Simulation summary

Q: What does BEEF-vdW give for Bi2SbTi [Cmc21, No. 36] (with the lattice vectors of HfBi2Sb)?
A: The DOS within ~0.2 eV of EF is 0.624 states/eV per atom.

Q: What does rSCAN give for Mg2Pd [Fm-3m, No. 225]?
A: The DOS within ~0.2 eV of EF is 0.310 states/eV per atom and the average Fermi velocity is 10.54 10⁵ m/s.

Q: What does DFT (r2SCAN) give for Ge3Se [Cmcm, No. 63]?
A: The DOS within ~0.2 eV of EF is 0.421 states/eV per atom, the G_VRH is 16.81 GPa, the Young's modulus (Voigt–Reuss–Hill average) is 45.24 GPa, the ν_VRH is 0.345, the longitudinal wave velocity of the polycrystalline aggregate is 3.450 km/s and the S-wave velocity of the polycrystalline material is 1.677 km/s.

Task: estimate the vdW-DF-cx result for VPt3 [P63/mmc].
Answer: DOS within ~0.2 eV of EF 1.161 states/eV per atom, spin polarization ratio near the Fermi energy 9.38 %, max. atomic spin moment ms 0.489 μB and structural energy difference relative to the Pm-3m form -5.92 meV atom⁻¹
In experiments on VPt3 (phase not stated), the ordered moment is 1 μB (for V, 1.7 K, atomically ordered).

Task: estimate the PBEsol+SOC result for Ni7Ti2 [C2/m, No. 12].
Answer: DOS within ~0.2 eV of EF 0.978 states/eV per atom

Task: estimate the DFT (r2SCAN) result for GeNaO [I4/mmm, No. 139].
Answer: DOS within ~0.2 eV of EF 0.233 states/eV per atom

Q: What does vdW-DF-cx give for Pt2S4Se2W [P3m1, No. 156]?
A: The DOS within ~0.2 eV of EF is 0.125 states/eV per atom.

Q: What does vdW-DF give for Fe7Ir [I4/mmm, No. 139]?
A: The DOS within ~0.2 eV of EF is 0.852 states/eV per atom, the spin polarization ratio near the Fermi energy is 31.64 % and the max. atomic spin moment ms is 2.453 μB.

Task: estimate the rSCAN result for Nb4TaW5 [P4/mmm, No. 123].
Answer: DOS within ~0.2 eV of EF 0.665 states/eV per atom

Q: What does SCAN give for ZrV5C4 [P3m1] (on the lattice of ZrTi5C4) (remark: doubtful: a control may not isolate what it is meant to, or may not be quite as described)?
A: The DOS within ~0.2 eV of EF is 0.680 states/eV per atom.

Task: estimate the DFT (PBEsol) result for AlAuSeTe [P4mm, No. 99] (at 4 GPa).
Answer: DOS within ~0.2 eV of EF 0.231 states/eV per atom

Task: estimate the DFT (r2SCAN) result for Rh4CuAl3 [R-3m] (+1% uniaxial strain along [1-100]).
Answer: DOS within ~0.2 eV of EF 0.348 states/eV per atom, strain energy 1.086 meV atom⁻¹ and σ_uniaxial (tensile > 0) 2.707 GPa

Q: What does DFT (r2SCAN) give for FePd8 [I4/mmm, No. 139] (with the lattice vectors of FeCo8)?
A: The DOS within ~0.2 eV of EF is 0.672 states/eV per atom, the spin polarization ratio near the Fermi energy is -19.79 % and the max. atomic spin moment ms is 3.205 μB.

Q: What does v2-sregTM give for BiLaS [P4/nmm, No. 129] ((001) plane strained biaxially by -0.8%) (remark: doubtful: the k-mesh, or the interpolation on it, may be too coarse)?
A: The DOS within ~0.2 eV of EF is 0.091 states/eV per atom.

Task: estimate the DFT (PBEsol) result for NiSiZr [P-62m, No. 189].
Answer: DOS within ~0.2 eV of EF 0.541 states/eV per atom

Task: estimate the DFT (PBEsol) result for CrFe2Ru [P4/mmm, No. 123] (uniaxially strained by +0.8% along [110]) (remark: doubtful).
Answer: DOS within ~0.2 eV of EF 1.149 states/eV per atom, average Fermi velocity 3.403 10⁵ m/s, spin polarization ratio near the Fermi energy -32.03 %, max. atomic spin moment ms 1.314 μB, strain energy 0.854 meV atom⁻¹ and σ_uniaxial (tensile > 0) 3.121 GPa

Task: estimate the DFT (r2SCAN) result for Bi2FeY6 [P-62m, No. 189].
Answer: DOS within ~0.2 eV of EF 0.871 states/eV per atom and max. atomic spin moment ms 2.710 μB

Q: What does DFT (r2SCAN) give for trigonal BaSi2 [P-3m1]?
A: The DOS within ~0.2 eV of EF is 0.277 states/eV per atom and the average Fermi velocity is 5.694 10⁵ m/s.

Q: What does DFT (PBEsol) give for C15 Co2Nb?
A: The DOS within ~0.2 eV of EF is 1.562 states/eV per atom.

Task: estimate the TASK result for CGeSi5Sn [P222, No. 16].
Answer: DOS within ~0.2 eV of EF 0.063 states/eV per atom

Q: What does DFT (r2SCAN) give for eta-AuSn4 [Ccce, No. 68] (uniaxially strained by +1% along [010])?
A: The DOS within ~0.2 eV of EF is 0.406 states/eV per atom and the σ_uniaxial (tensile > 0) is 0.582 GPa.

Task: estimate the rSCAN result for L12 Co3Ta [Pm-3m, No. 221] (under +2.25% shear between [001] and [110]).
Answer: DOS within ~0.2 eV of EF 0.737 states/eV per atom, average Fermi velocity 2.913 10⁵ m/s, strain energy 3.327 meV atom⁻¹ and shear stress 4.218 GPa

Task: estimate the hybrid DFT (HSE06) result for Zr2PbB [R-3m].
Answer: DOS within ~0.2 eV of EF 0.238 states/eV per atom and average Fermi velocity 7.041 10⁵ m/s

Q: What does DFT (LDA) give for CaCd [Fd-3m]?
A: The DOS within ~0.2 eV of EF is 0.124 states/eV per atom and the structural energy difference relative to the Pnma form is -7.76 meV atom⁻¹.